DFT results

According to PBEsol, Fe_i in 4H-SiC (ground-state configuration along the migration path) (remark: a rival form or path lies close; not checked against measurements) has a defect relaxation volume for q = 0 of 9.2 Å3. According to HSE06, the V_O–Al_Hf center in HfO2 (#29) (energetically preferred configuration in each charge state) (remark: not checked against measurements) has a defect relaxation volume for q = 0 of -7.0 Å3. At the HSE06 level, the vanadium interstitial in Si (ground-state configuration along the migration path) (remark: the same calculation in r2SCAN missed its lab check) shows a relaxation volume ΔV_rel of the +2 charge state, Fermi energy at the valence band edge of 8.6 Å3 and a V_rel (q = +2, E_F = CBM) of 2.9 Å3.